## Eu5Zr3S12 in P-62m, #189, neutral vacant sulfur site (Va(S)), Wyckoff 3f, x = 0.53, y = 0, z = 0, sulfur-rich growth conditions
r²SCAN results
defect formation enthalpy ΔH_f: 1.59 eV

## hexagonal BN, magnesium atom occupying a boron lattice site complexed with a magnesium atom occupying a boron lattice site (Mg(B)–Mg(B))
HSE06 results
remark: Mg_B–Mg_B can rearrange into a lower defect
charge-state transition level (2-/0) referenced to the VBM: 3.00 eV
charge-state transition level (2-/0) under the CBM: 2.55 eV

## Li2GeO3 in Cmc21, #36, germanium-on-lithium antisite (Ge(Li))
r2SCAN with HSE06 band edges results
remark: further charges may be stable
free-to-bound emission linewidth at 300 K (electron capture in charge state +3): 0.64 eV

## YPS4 in I41/acd, Cl on S's site, site 32g at 0.09 0.11 0.0, in the growth that favours it most
r2SCAN with HSE06 band edges results
remark: further charges may be stable
formation energy E_f of the defect with charge +1 for a Fermi level at the top of the valence band: -0.47 eV
formation energy E_f of the defect with charge 0 for a Fermi level at the top of the valence band: 1.39 eV
formation energy E_f of the defect with charge -1 for a Fermi level at the top of the valence band: 3.21 eV

## BaTi2O5 in Pnma, La on Ba's site
HSE06 results
remark: further charges may be stable
charge-state transition level (0/+) referenced to the VBM: 4.11 eV
charge-state transition level (0/+) under the CBM: 0.43 eV

## TaSn2 in Fddd, #70, (011) surface plane, outermost layer Sn, subsurface Ta
r²SCAN results
electron work function: 4.20 eV

## Ba3SrO4 in Cmmm, #65, (010) surface plane, outermost layer Ba2O2, subsurface BaSrO2 and, on the other side, outermost layer BaSrO2, subsurface Ba2O2
r²SCAN results
average surface formation energy: 0.43 J/m2
azimuthally averaged mean surface stress (tensile > 0): 1.5 N/m

## Cd3BeS4 in I-42m, #121, Be(i) migration, ion charge: 2, path: the easiest
r2SCAN on a learned potential's paths results
migration barrier: 1.28 eV

## WMoS4 in P-6m2, #187, sulfur self-interstitial (S(i)), in the growth environment that most promotes this defect
r2SCAN+rVV10 with HSE06 band edges results
remark: further charges may be stable
formation energy with the Fermi level at midgap: 3.31 eV

## GaAlP2 in R3m, P vacancy, site 3a at 0 0 0.62, in the growth that favours it most
r2SCAN with HSE06 band edges results
remark: further charges may be stable
formation energy with the Fermi level at midgap: 3.01 eV

## NiNF in P-3m1, #164
HSE06 results
computed single-layer band gap: 1.22 eV

## Ca3PdAg2 in P4/mmm, #123, (103) surface plane, outermost layer Ca3PdAg2, subsurface Ca3PdAg2
r²SCAN results
shift of the outer Ca atoms toward the vacuum, relative to the slab midplane: 0.09 Å
shift of the outer Pd atoms toward the vacuum, relative to the slab midplane: -0.58 Å

## Hf7ZrO16 in P1, #1, (001) surface plane, outermost layer 2 O, subsurface 2 O, 2 Hf, 2 Hf, 2 O, 2 O, 2 O, 2 O and 2 Hf, from the bulk band edges
HSE06 results
conduction band minimum below the vacuum level: 2.77 eV

## cubic perovskite SrSiO3, chlorine atom occupying an oxygen lattice site (Cl(O))
r2SCAN with HSE06 band edges results
charge-state transition level (0/+) referenced to the VBM: 4.70 eV
charge-state transition level (0/+) under the CBM: 0.01 eV

## Al2O3, O migration by the vacancy mechanism, θ-phase, charge +2
RPA+ on r2SCAN's orbitals results
remark: not checked against measurements
E_m (shortest jump, 2.54 Å): 1.93 eV

## PtS in P42/mmc, #131, (101) surface plane, outermost layer S, subsurface 2 Pt
r²SCAN results
shift of the outer S atoms toward the vacuum, relative to the slab midplane: -0.07 Å